crystal  case  theory  remark  apparent activation energy relative to the gas-phase reactant [eV]
reaction Ir(hfac)(CO)2* → Ir(CO)2* + hfac* on Ir(111) precovered with 11.2 Al per nm²  1.61 nm² cell, hfac: hexafluoroacetylacetonate  rev-vdW-DF2  this method missed its lab check on clean surfaces' barriers; the surface itself rearranges; the search may have missed a lower arrangement of the layer; the saddle is mainly another motion than the bond's breaking; further bonds break past the saddle  -5.55